First-principles data

| compound | system | method | remark | result |
|---|---|---|---|---|
| vacuum-separated Hf₀.₅Zr₀.₅O₂ (111) slab containing 5 cation layers and constructed from the monoclinic structure (space group P21/c) | Hf and Zr in alternate planes, with 4 × (O added as a peroxide) on each face per 49 Å² cell | r²SCAN+rVV10 | not checked against measurements | change from the bulk in the spacing between cation layers 1 and 2 (counted from the face with the higher vacuum level) 0.9 %; change from the bulk in the spacing between cation layers 2 and 3 (counted from the face with the higher vacuum level) 0.5 %; change from the bulk in the spacing between cation layers 3 and 4 (counted from the face with the higher vacuum level) 0.5 %; change from the bulk in the spacing between cation layers 4 and 5 (counted from the face with the higher vacuum level) 0.4 % |
| free-standing ZrO₂ slab (parent phase: tetragonal P42/nmc, orientation: (110), cation layers: 6) | indexed on a 3.6 × 3.6 × 5.2 Å cell, with 1 × (O replaced by 2 F) on each face per 26 Å² cell | r²SCAN+rVV10 | not checked against measurements; it may have no barrier to the lower form; only metastable | change from the bulk in the spacing between cation layers 1 and 2 (counted from the face with the higher vacuum level) 2.1 %; change from the bulk in the spacing between cation layers 2 and 3 (counted from the face with the higher vacuum level) 0.0 %; change from the bulk in the spacing between cation layers 3 and 4 (counted from the face with the higher vacuum level) 0.4 %; change from the bulk in the spacing between cation layers 4 and 5 (counted from the face with the higher vacuum level) -0.1 %; change from the bulk in the spacing between cation layers 5 and 6 (counted from the face with the higher vacuum level) 2.4 % |